First-principles data

At the PBEsol on HSE06 geometries level, a C_i-C_i pair in diamond (carbon) (charge +1, spin 1/2, about C2h symmetry, nucleus: C with 4 C at 1.55 to 1.65 Å, 2.4 Å from the atom with the most spin, mean of 2 alike) (remark: not a gapped ground state in this method) shows an A_iso(¹³C) of 28.2 MHz, an anisotropic ¹³C HFC A_aniso (A∥ = A_iso + 2A_aniso) of 0.97 MHz and a ∫(ρ↑ − ρ↓) dV over the atom's Voronoi cell of 0.012 electrons.
According to DD-PBE0 on HSE06 geometries, the C_i defect in 4H-carborundum (4H polytype, charge +1, spin 1/2, about C1 symmetry, nucleus: C with 1 C at 1.31 Å and 2 Si at 1.83 to 1.84 Å, part of the defect, 1.31 Å from the atom with the most spin) has an A_iso(¹³C) of 2.46 MHz, an anisotropic ¹³C HFC A_aniso (A∥ = A_iso + 2A_aniso) of 29.6 MHz and a ∫(ρ↑ − ρ↓) dV over the atom's Voronoi cell of 0.249 electrons.